DFT results

DFT-PBEsol predicts that rhombohedral AlHf2N (#166) has an elastic Debye temperature of 394.9 K.
DFT-PBEsol predicts that tetragonal RhMoZr2 (#123) has an elastic Debye temperature of 304.1 K.
PET-OMAD-S (machine-learned potential) predicts that rhombohedral GaTi2N (#160) has an elastic Debye temperature of 577.0 K.
DFT-PBEsol gives orthorhombic IrNbSi2 (#26) an elastic Debye temperature of 363.1 K.
PBEsol+D4 predicts that rhombohedral RbIBr2 (#166) has an elastic Debye temperature of 113.3 K.
DFT-PBEsol predicts that rhombohedral B2AsSb (#160) has an elastic Debye temperature of 545.6 K.
DFT-PBEsol predicts that tetragonal Zn2RuY (#139) has an elastic Debye temperature of 272.1 K.
PET-OMat-S (machine-learned potential) predicts that hexagonal MnCN2 (#187) has an elastic Debye temperature of 536.2 K.